Calculated properties

gaseous TeEtCl, name: chloro(ethyl)tellurium by binary-encounter-Bethe (BEB) theory on G0W0 levels//ωB97X-D3(BJ) (remark: not checked against measurements) → ⟨σ_ion v⟩ for Maxwellian electrons at kT_e = 2 eV 8e-16 m³/s, ⟨σ_ion v⟩ for Maxwellian electrons at kT_e = 3 eV 5.1e-15 m³/s, ⟨σ_ion v⟩ for Maxwellian electrons at kT_e = 5 eV 2.7e-14 m³/s, ⟨σ_ion v⟩ for Maxwellian electrons at kT_e = 10 eV 1.2e-13 m³/s
gaseous GeF3Cl, name: chlorotrifluorogermane by binary-encounter-Bethe (BEB) theory on G0W0 levels//ωB97X-D3(BJ) (remark: not checked against measurements) → ⟨σ_ion v⟩ for Maxwellian electrons at kT_e = 2 eV 3.6e-17 m³/s, ⟨σ_ion v⟩ for Maxwellian electrons at kT_e = 3 eV 5.5e-16 m³/s, ⟨σ_ion v⟩ for Maxwellian electrons at kT_e = 5 eV 5.7e-15 m³/s, ⟨σ_ion v⟩ for Maxwellian electrons at kT_e = 10 eV 4.2e-14 m³/s
gaseous PFBr, name: bromofluorophosphorus by binary-encounter-Bethe (BEB) theory on G0W0 levels//ωB97X-D3(BJ) (remark: not checked against measurements) → ⟨σ_ion v⟩ for Maxwellian electrons at kT_e = 2 eV 2.6e-16 m³/s, ⟨σ_ion v⟩ for Maxwellian electrons at kT_e = 3 eV 2e-15 m³/s, ⟨σ_ion v⟩ for Maxwellian electrons at kT_e = 5 eV 1.3e-14 m³/s, ⟨σ_ion v⟩ for Maxwellian electrons at kT_e = 10 eV 6.2e-14 m³/s
gaseous YCl2I, name: dichloroiodoyttrium by binary-encounter-Bethe (BEB) theory on G0W0 levels//ωB97X-D3(BJ) (remark: not checked against measurements) → ⟨σ_ion v⟩ for Maxwellian electrons at kT_e = 2 eV 5.9e-16 m³/s, ⟨σ_ion v⟩ for Maxwellian electrons at kT_e = 3 eV 4.8e-15 m³/s, ⟨σ_ion v⟩ for Maxwellian electrons at kT_e = 5 eV 2.9e-14 m³/s, ⟨σ_ion v⟩ for Maxwellian electrons at kT_e = 10 eV 1.4e-13 m³/s
gaseous RuCl, name: ruthenium monochloride by binary-encounter-Bethe (BEB) theory on G0W0 levels//ωB97X-D3(BJ) (remark: not checked against measurements) → ⟨σ_ion v⟩ for Maxwellian electrons at kT_e = 2 eV 7.1e-16 m³/s, ⟨σ_ion v⟩ for Maxwellian electrons at kT_e = 3 eV 4.5e-15 m³/s, ⟨σ_ion v⟩ for Maxwellian electrons at kT_e = 5 eV 2.3e-14 m³/s, ⟨σ_ion v⟩ for Maxwellian electrons at kT_e = 10 eV 9.7e-14 m³/s
gaseous CBrI2, name: bromodiiodomethyl radical by binary-encounter-Bethe (BEB) theory on G0W0 levels//ωB97X-D3(BJ) (remark: not checked against measurements) → ⟨σ_ion v⟩ for Maxwellian electrons at kT_e = 2 eV 9.4e-16 m³/s, ⟨σ_ion v⟩ for Maxwellian electrons at kT_e = 3 eV 6.4e-15 m³/s, ⟨σ_ion v⟩ for Maxwellian electrons at kT_e = 5 eV 3.5e-14 m³/s, ⟨σ_ion v⟩ for Maxwellian electrons at kT_e = 10 eV 1.5e-13 m³/s
gaseous SiH(NEt2)2, name: bis(diethylamido)hydridosilicon by binary-encounter-Bethe (BEB) theory on G0W0 levels//ωB97X-D3(BJ) (remark: not checked against measurements) → ⟨σ_ion v⟩ for Maxwellian electrons at kT_e = 2 eV 1.3e-15 m³/s, ⟨σ_ion v⟩ for Maxwellian electrons at kT_e = 3 eV 8.3e-15 m³/s, ⟨σ_ion v⟩ for Maxwellian electrons at kT_e = 5 eV 4.8e-14 m³/s, ⟨σ_ion v⟩ for Maxwellian electrons at kT_e = 10 eV 2.4e-13 m³/s
gaseous POCl3, name: phosphoryl chloride by binary-encounter-Bethe (BEB) theory on G0W0 levels//ωB97X-D3(BJ) (remark: not checked against measurements) → ⟨σ_ion v⟩ for Maxwellian electrons at kT_e = 2 eV 1.4e-16 m³/s, ⟨σ_ion v⟩ for Maxwellian electrons at kT_e = 3 eV 1.7e-15 m³/s, ⟨σ_ion v⟩ for Maxwellian electrons at kT_e = 5 eV 1.4e-14 m³/s, ⟨σ_ion v⟩ for Maxwellian electrons at kT_e = 10 eV 8.4e-14 m³/s